Computed values

PBE run on CuAgCl2 in P3m1, biaxially strained by +2.4% in the (0001) plane finished: strain energy = 2.766 meV/atom, mean in-plane stress (negative in compression) = 0.880 GPa
HSE06 run on ordered CdS0.5Se0.5 in P3m1, +1.5% [0001] uniaxial strain finished: theoretical direct gap E_g,dir = 1.737 eV
PBE run on BiTb2O2 in I4/mmm, biaxially strained by +3% in the (100) plane (remark: doubtful) finished: strain energy = 9.515 meV/atom
r2SCAN run on Pb2RbCsBr6 in P4/mmm finished: average electron effective mass = 0.22 mₑ
r2SCAN run on PbCs2F6 in Fm-3m, at 2 gigapascals finished: lattice parameter a = 8.919 Å, ρ = 5.495 g/cm3, mean distance to the closest neighbouring atom = 2.317 Å, shortest Pb–neighbor distance in the first coordination shell = 2.077 Å, maximum first-shell Pb–neighbour separation r_max = 2.077 Å, volume change = -9.421 %
MACE-MPA-0 (machine-learned potential) run on Fe2HgCd in Fm-3m (remark: not the ground state; without LO-TO splitting) finished: highest Γ-point phonon frequency = 172 cm^-1
PBE run on In2ScYN4 in I4/mmm, strained +4.5% in shear between [001] and [100] finished: mean distance to the closest neighbouring atom = 2.324 Å, shortest Sc–neighbor distance in the first coordination shell = 2.268 Å, maximum first-shell Sc–neighbour separation r_max = 2.364 Å
rev-vdW-DF2 run on MoZrS4 in P-6m2, biaxially strained by +3% in the (0001) plane finished: cell volume per atom = 20.8 Å³ per atom
PET-OMat-S (machine-learned potential) run on Pd4LaGd in F-43m, biaxially strained by -2% in the (001) plane finished: cell volume per atom = 19.6 Å³ per atom
PBE run on Mo2Ta3C5 in Immm finished: frequency of the lowest Γ-point optical mode (negative values denote imaginary frequencies) = 93.35 cm^-1
GW (G0W0 from PBE) run on rock-salt CsI finished: theoretical direct gap E_g,dir = 5.867 eV; vs observed: CsI (Pm-3m): band gap 6.4 eV
PET-OMAD-S (machine-learned potential) run on Cd3S2Se in P3m1, biaxially strained by -1% in the (10-10) plane finished: cell volume per atom = 25.6 Å³ per atom